CdZn3S4 (P3m1), on the lattice of MgZn3S4 by PBEsol -> mean distance to the nearest neighbour 2.320 Å, mean distance from the Cd site to its 4 nearest neighbours 2.460 Å
WSSe, sheet, uniaxial strain of +4% parallel to the shortest primitive vector, no Poisson relaxation by r2SCAN -> mean distance to the nearest neighbour 2.444 Å, height between the outermost atoms 3.387 Å, shortest distance from S to its first shell of neighbours 2.398 Å, longest distance from S to its first shell of neighbours 2.434 Å
SrCaNi5Zn5 (Cmm2), +3% uniaxial strain along [100], other dimensions held by PBE -> mean distance to the nearest neighbour 2.589 Å, shortest distance from Zn to its first shell of neighbours 2.471 Å, longest distance from Zn to its first shell of neighbours 2.740 Å
Li<sub>2</sub>CdSnS<sub>4</sub> (#31), (001)-plane biaxial strain: +3.6%, cell clamped out of plane by PBEsol -> mean distance to the nearest neighbour 2.450 Å, shortest distance from Li to its first shell of neighbours 2.467 Å, longest distance from Li to its first shell of neighbours 2.554 Å